HSE06 run on ordered Ga0.2Al0.8As0.4Sb0.6 (I-4m2), biaxially strained by -0.5% in the (001) plane finished: calculated lowest direct bandgap = 1.646 eV, strain energy = 0.462 meV/atom, avg. in-plane stress (+ = tension) = -0.501 GPa
HSE06 run on Al7N2P5 (I-4m2), in the Ga7N2P5 lattice finished: calculated lowest direct bandgap = 1.698 eV, median optical transition energy = 6.003 eV